First-principles data

[DFT (r2SCAN)] V4Rh4Co (001) in I4/mmm, tetragonal, 3.6 Å thin film: mean NN distance = 2.377 Å, extent of the slab's atomic coordinates along the surface normal = 1.982 Å, minimum distance between any two atoms = 2.376 Å
[DFT (r2SCAN)] Mg3Zn2Sn in P4/mmm: mean atomic volume = 19.5 Å^3/atom
[hybrid DFT (HSE06)] Eu2H3Br in P-3m1, trigonal: highest spin magnetic moment among all atomic sites = 6.706 μ_B
[MS-PBEl] RuRh2 (001) in I4/mmm, tetragonal, 22.7 Å thin film: electronic density of states near the Fermi level (within about 0.2 eV) = 1.015 states/eV per atom
[rMS-RPBEl] BaAg2SiSe2Te2 (110) in Fmm2, orthorhombic, 10.9 Å thin film (remark: doubtful: it includes the strain energy of another functional's geometry): surface formation energy = 0.07 J m-2
[SG4] Nb2WCo9 in P4/mmm: electronic density of states near the Fermi level (within about 0.4 eV) = 0.974 states/eV per atom
[r2SCAN+rVV10] Y5Sb3 in P63/mcm, La substituting for Y (15-fold site), 1 in 20: substitution energy = 0.06 eV
[DFT (LDA)] Sr2TcO4 (001) in I4/mmm, tetragonal, 19.2 Å thin film (remark: doubtful: it includes the strain energy of another functional's geometry): surface formation energy = 0.95 J m-2
[HISS] MoIr3 in P6_3/mmc, hexagonal: electronic density of states near the Fermi level (within about 0.4 eV) = 0.444 states/eV per atom
[DFT (PBEsol)] YInGa2Al2N6 in C2, monoclinic: bulk modulus B0 = 165 GPa
[DFT (r2SCAN)] MnFe7 in I4/mmm, tetragonal: electronic density of states near the Fermi level (within about 0.2 eV) = 0.704 states/eV per atom, spin polarisation in the vicinity of the Fermi level = -65.19 %, highest spin magnetic moment among all atomic sites = 3.508 μ_B
[r2SCAN+D3(BJ)] HfVBr6 in P-31m, trigonal, neutral interstitial Li (Li_i), 24-atom simulation cell: total spin moment ms of the cell = 8 μ_B, highest spin magnetic moment among all atomic sites = 2.477 μ_B